DFT results

crystal, space group, system, method, result
PNO₂F₆, C2/m, "+2% biaxial strain in the (001) plane, other dimensions held", MACE-MPA-0+D3(BJ) (machine-learned potential), energy relative to the unstrained structure 0.616 meV per atom; avg. in-plane stress (+ = tension) 0.353 GPa
Pd2Pt6In, Imm2, "+2.25% biaxial strain in the (100) plane, other dimensions held", SevenNet-l3i5 (machine-learned potential), energy relative to the unstrained structure 21.00 meV per atom; avg. in-plane stress (+ = tension) 8.703 GPa
Ag₁₃In₃, Amm2, "+2% uniaxial strain along [100], other dimensions held", MACE-MPA-0 (machine-learned potential), energy relative to the unstrained structure 1.981 meV per atom; uniaxial stress (tension positive) 1.648 GPa
Al3B3N3SbP2, P31m, +1.5% biaxial strain in the (0001) plane, PET-OMat-S (machine-learned potential), energy relative to the unstrained structure 5.927 meV per atom; avg. in-plane stress (+ = tension) 4.992 GPa